crystal & space group & case & functional & calculated minimum direct energy gap [eV] \\
\hline
LiBeAs (100) surface & No. 129 & 11.2 Å thick & HSE06 hybrid DFT & 2.305 \\
Si₃H & No. 164 & - & rev-vdW-DF2 & 1.349 \\
magnesia (MgO) & - & (110) surface slab, about 7 Å thick, with zinc in place of the outermost magnesium & DFT-LDA & 1.107 \\
tetragonal potassium hydrogen fluoride (100) surface & - & 8.4 Å thick & DFT-LDA & 6.765 \\